chalcopyrite SnMgP₂, temperature: 600, bands: hse06, doping: 21 | Boltzmann transport at a constant relaxation time (r2SCAN's bands fitted to HSE06's, with spin-orbit coupling) | S (p-type, 10²¹ cm⁻³, 600 K, constant τ) 112 μV/K | inertial (conductivity) effective mass at 10²¹ holes/cm³ and 600 K 0.78 mₑ | N_v*K* (p = 10²¹ cm⁻³, T = 600 K) 4.3 | maximum p-type power factor at 600 K (τ = 10 fs) 45.7 μW/(cm K²) | best-axis power factor S²σ at optimal hole doping at 600 K for a relaxation time of 10 fs 48.1 μW/(cm K²) | p-type power factor anisotropy at 600 K (best-axis peak over worst-axis value at the same doping) 1.1
CuBS₂ [I4̄2d, No. 122], temperature: 600, bands: hse06, doping: 21 | Boltzmann transport at a constant relaxation time (r2SCAN's bands fitted to HSE06's, with spin-orbit coupling) | S (p-type, 10²¹ cm⁻³, 600 K, constant τ) 156 μV/K | inertial (conductivity) effective mass at 10²¹ holes/cm³ and 600 K 1.33 mₑ | N_v*K* (p = 10²¹ cm⁻³, T = 600 K) 3.8 | maximum p-type power factor at 600 K (τ = 10 fs) 51.4 μW/(cm K²) | best-axis power factor S²σ at optimal hole doping at 600 K for a relaxation time of 10 fs 56.4 μW/(cm K²) | p-type power factor anisotropy at 600 K (best-axis peak over worst-axis value at the same doping) 1.4